Simulation summary

HSE06 on r2SCAN geometries gives an O atom (neighbours Ga at 1.83 Å (which has 4 O), Ga at 1.94 Å (5 O), Ga at 1.96 Å (4 O); 2.61 Å from the defect) at an O vacancy holding two H (charge 0; as two H on metals; the missing O was bonded to 3 Ga; nearest metals Ga at 1.8 Å, Ga at 2.1 Å, Ga at 2.2 Å, Ga at 3.1 Å and Zn at 3.4 Å) in amorphous Ga-Zn oxide (Ga:Zn = 5:1) (remark: such values missed their lab check; a learned potential made the glass) a quadrupole coupling C_Q of ¹⁷O of 5.89 MHz and a field-gradient asymmetry η of 0.53.
RPBE//rev-vdW-DF2 predicts that SiH₃CH₃(a) → CH₃(a) + SiH₃(a) on Si-terminated NiSi₂(111) with 1.7 adsorbed PF₃ per nm² (periodic surface cell of 1.15 square nanometres) has an energy of the transition state relative to the gas-phase reactant of 2.02 eV.
r2SCAN ΔSCF on r2SCAN+rVV10 geometries gives a C atom (in a molecule with no bond to the surface; bonded to H and 2 C; one of 4 alike) of intact adsorbed benzotriazole on hydroxylated α-Al2O3(0001), with 15.3 bridging OH per nm² (coverage 0.73 per nm²) (remark: its lab check passed, but had no case like this) a core-level C 1s binding energy (from the vacuum level of the adsorbate-free surface, calibrated to one measured line) of 289.53 eV.
LAK on r2SCAN geometries predicts that a Zn atom (bonded to 3 O and 1 H; to 4 O without the defect; 1.84 Å from the defect) at an O vacancy holding one H (charge +1; as H on metal; the missing O was bonded to 2 In and 2 Zn; nearest metals Zn at 1.9 Å, Zn at 2.2 Å, In at 2.4 Å, In at 2.4 Å and Zn at 3.1 Å) in a-InZnO (In:Zn = 1:3) (remark: such values missed their lab check; a learned potential made the glass; the sign means little, as η is near 1) has a quadrupole coupling C_Q of ⁶⁷Zn of 22.1 MHz.
LAK ΔSCF on r2SCAN geometries predicts that an O atom (neighbours Ga at 1.86 Å (which has 4 O), In at 2.09 Å (5 O), In at 2.18 Å (4 O); 2.62 Å from the defect) at an O vacancy holding one H (charge -1; as H on metal; the missing O was bonded to 2 In and 1 Ga; nearest metals In at 1.6 Å, Ga at 1.8 Å, In at 2.5 Å, Ga at 3.1 Å and Ga at 3.3 Å) in a-InGaO (In:Ga = 1:2) (remark: not checked against measurements; a learned potential made the glass; metals trap two of the electrons, and in HSE06 such forms are almost never as stable as charge +1; without the cell's charged background, about 0.2 eV higher per unit of positive charge) has a core-level O 1s binding-energy shift (relative to its element's mean in the defect-free film) of -0.79 eV.
PBEsol ΔSCF on r2SCAN+rVV10 geometries predicts that a surface Zr atom (bonded to 6 O, and to O of the adsorbate; 1.5 Å below the adsorbate-free surface's top heavy atom; one of 2 alike) beside intact adsorbed Hf(OMe)4 on hydroxylated monoclinic ZrO2(-111), with 4.5 bridging OH per nm² (coverage 0.75 per nm²) (remark: its lab check passed, but had no case like this; its calibration, in a metal, may not carry over; a bond of the surface opens; less sure for a transition metal in a compound) has a core-level Zr 3d5/2 binding energy (from the vacuum level of the adsorbate-free surface, calibrated to one measured line) of 185.78 eV.
HSE06 ΔSCF on r2SCAN geometries gives Mg replacing Ga neighboring F in an interstitial position (Mg_Ga–Fᵢ) in wurtzite gallium nitride [P6₃mc, hexagonal] (charge 0, atom: Mg with 1 F at 1.86 Å, 4 N at 1.98 to 2.38 Å and 2 Ga at 2.71 Å, part of the defect) (remark: such values missed their lab check, which had only other elements; the frozen core may make Mg's shifts 10 to 20% too large) a core-level Mg 2p binding-energy shift (relative to Mg on Ga's site at charge -1) of 0.84 eV.
PBEsol ΔSCF on r2SCAN+rVV10 geometries predicts that an O atom (in CHO2; bonded to C; accepting an H bond from O) of reacted HCOOH (split into CHO2 (on La) and H (on O)) on hydroxylated hexagonal La2O3(0001), with 10.0 OH per nm² (coverage 0.83 per nm²) (remark: its lab check passed, but had no case like this; one of several forms of this termination; the surface is metastable, as it has a lower form; other products may be lower; a little less sure, as it converged slowly) has a core-level O 1s binding energy (from the vacuum level of the adsorbate-free surface, calibrated to one measured line) of 535.26 eV.
DFT-r2SCAN predicts that N replacing Se neighboring N replacing Se (NSe–NSe) in 2H-tungsten diselenide (2H polytype, at the measured lattice, charge 0, Cs symmetry, local vibrational mode: the 5th highest of 8) has a harmonic wavenumber of 547 cm-1 and a harmonic wavenumber (¹⁵N in place of ¹⁴N at both of the defect's N) of 529 cm-1.
DFT-r2SCAN predicts that an In atom (with a share of the trapped electrons; neighbours O at 2.16, 2.18, 2.30 and 2.50 Å; nearest metal Ga at 2.78 Å; 3.07 Å from the defect) at an O vacancy holding one H (charge -1; as H on metal; the missing O was bonded to 3 In; nearest metals In at 2.0 Å, In at 2.1 Å, In at 2.3 Å, In at 3.1 Å and In at 3.3 Å) in amorphous 4:1:1 indium-gallium-zinc oxide (remark: such values missed their lab check, which had only other elements; a learned potential made the glass; metals trap two of the electrons, and in HSE06 such forms are almost never as stable as charge +1; includes a lasting rearrangement of the glass) has a quadrupole coupling C_Q of ¹¹⁵In of -283 MHz and a field-gradient asymmetry η of 0.35.
binary-encounter-Bethe (BEB) theory on G0W0 levels//ωB97X-D3(BJ) gives gaseous SiHMeCl2 (name: dichloro(methyl)silane) (remark: not checked against measurements) an electron energy at the peak of the ionization cross section of 68 eV.
PBEsol ΔSCF on r2SCAN+rVV10 geometries gives a C atom (in C4H11O2Si; bonded to 2 H, O and C; one of 2 alike) of the adsorbed product of the step O-Si(OEt)3* → O-SiH(OEt)2* + MeCH=O (earlier: Si(OEt)4 binds at O-H and loses OEt as EtOH) on α-cristobalite SiO₂ (101) with silanol number αOH = 4.9 nm⁻² (single silanols) (adsorbed at a surface density of 0.61 × 10¹⁴ per cm²) (remark: its lab check passed, but had no case like this; the product may have lower forms) a core-level C 1s binding energy (from the vacuum level of the adsorbate-free surface, calibrated to one measured line) of 292.31 eV.
DFT-HSE06 gives Si on C's site near the interface of nitrided SiO2 on the polar faces of 4H-SiC (3.1 Å into the 4H-SiC from interface 2, the C face, (000-1), of 4H-SiC against nitrided SiO2, at a site bonded to 4 Si) (remark: one site in one model; this method missed its lab check) an isotropic Si-29 hyperfine coupling of the atom with the most spin (charge state -1) of -203.8 MHz.
PBE0-D3(BJ)/SMD//B3LYP-D4 predicts that the aqueous cleavage of the Si-O bond of Si(OSiH3)2F-OSiH3 (a cluster model of SiO2) by water (helped by F⁻) (3 further explicit waters, etchant at 1 mol/L, associative path) (remark: this method missed its lab check; in ωB97M-V/SMD it lies below a neighboring minimum, so is no barrier from that side) has a Gibbs energy of the third transition state relative to the separated reactants (2 H transfers, 25 °C) of 48.5 kJ/mol.
a collision-limit estimate on ωB97M-V//PBE0-D3(BJ) gives the gas-phase reaction InMe2(OtBu) → InMe(OtBu) + Me (remark: not checked against measurements) a log10 of an upper bound on the high-pressure rate constant in s⁻¹ (400 °C) of -2.0.
DD-PBE0 on HSE06 geometries predicts that Ti replacing Al neighboring Zn replacing Al (TiAl–ZnAl) in wurtzite aluminum nitride (charge -1, spin 1/2, about Cs symmetry, nucleus: Zn with 4 N at 2.00 to 2.05 Å, part of the defect, 2.95 Å from the atom with the most spin) (remark: the isotropic part lacks core polarization) has an isotropic ⁶⁷Zn hyperfine coupling a of -0.61 MHz and an axial ⁶⁷Zn hyperfine coupling b (A∥ = a + 2b) of -0.29 MHz.
DFT (LDA) gives SrZrO₃ perovskite with combined La_Sr and K_Sr substitution (1 and 1 per 8 f.u.) (most stable configuration found, stress-free, Pm symmetry, pseudocubic setting (a ≤ b ≤ c)) (remark: the same calculation in PBEsol on the r2SCAN+rVV10 structure missed its lab check) an optical permittivity along a of 4.68, an optical permittivity along b of 4.70 and an optical permittivity along c of 4.72.
RPBE//rev-vdW-DF2 predicts that Ru(hfac)2(CO)2 adsorbed on Ru(0001) precovered with 12.6 Si per nm² (1.59 nm² cell, hfac: hexafluoroacetylacetonate) (remark: the same calculation in rev-vdW-DF2 missed its lab check on clean surfaces; an adsorbed state may be short-lived; the layer has a lower arrangement that the search missed; the search may have missed a lower arrangement of the layer; the clean surface was searched harder than the layer) has a change in adsorption energy from the clean surface (positive if weaker) of -0.03 eV.
DFT-r2SCAN gives a single interstitial Bi atom in a-Ru₅₀Ta₅₀ (inserted into the largest voids, then relaxed, average over sites) (remark: this method missed its lab check; a learned potential made the glass; some hops don't start from their lowest state; single hops understate the barrier to diffusion) a barrier of the easiest single hop of 1.04 eV.
ωB97X-D3(BJ) predicts that the gas-phase ligand-exchange reaction SiH₂I₂ + SiCl(CH₃)₃ → SiH₂ClI + SiI(CH₃)₃ has a Si-Cl distance (new bond in the first product) of 2.04 Å, a Si-Cl Mayer bond order (new bond in the first product) of 1.18, a Hirshfeld charge on the Si in the first product of 0.30 e, a Si-I distance (new bond in the second product) of 2.45 Å, a Si-I Mayer bond order (new bond in the second product) of 1.06 and a Hirshfeld charge on the Si in the second product of 0.35 e.
transition-state theory with Eckart tunneling on PW6B95-D3(BJ)//ωB97X-D3(BJ) predicts that the gas-phase ligand-exchange reaction SiH(CH₃)₃ + SiH₄ → SiH₂(CH₃)₂ + SiH₃CH₃ (remark: not checked against measurements) has a log10 of the rate constant in cm³ molecule⁻¹ s⁻¹ (100 °C, high-pressure limit) of -52.6, a log10 of the rate constant in cm³ molecule⁻¹ s⁻¹ (200 °C, high-pressure limit) of -44.3, a log10 of the rate constant in cm³ molecule⁻¹ s⁻¹ (300 °C, high-pressure limit) of -38.9 and a log10 of the rate constant in cm³ molecule⁻¹ s⁻¹ (400 °C, high-pressure limit) of -35.1.
r2SCAN+rVV10//rev-vdW-DF2 predicts that AlI3 adsorbed on Al-terminated θ-CuAl2(001) precovered with 2.2 hfac per nm² (1.83 nm² cell, hfac: hexafluoroacetylacetonate) (remark: the same calculation in rev-vdW-DF2 missed its lab check on clean surfaces; the surface itself rearranges; the layer rearranges into a higher form than its reference, and a lower one may exist; an adsorbed state may be short-lived; the layer has a lower arrangement that the search missed; the search may have missed a lower arrangement of the layer; the clean surface's cell may differ in width; it binds differently on the clean surface) has a change in adsorption energy from the clean surface (positive if weaker) of 1.09 eV.
r2SCAN+rVV10 predicts that one B atom on free-standing monolayer h-BN with a 21.8° tilt boundary of pentagons and heptagons, with B-B bonds (the relaxed defect's faces differ, one named the top side) (remark: r2SCAN+rVV10 missed the one such barrier measured; bonds of the sheet break open; the top is no saddle, but the path's highest minimum; only between two bound sites, not for getting free; leaving the opening costs more; changing places with one of the sheet's atoms may be far easier) has a barrier to pass through the sheet from where it lands (from above) of 0.73 eV and a barrier to pass through the sheet from where it lands (from below) of 0.00 eV.
optB88-vdW//rev-vdW-DF2 gives Mo(CO) on the Mo/Si-terminated (110) surface of tetragonal MoSi₂ (remark: the same calculation in rev-vdW-DF2 missed its lab check; some starts fell apart, so it may be short-lived) a formation energy (against Mo(s), CH4(g), H2O(g) and H2(g)) of 2.49 eV.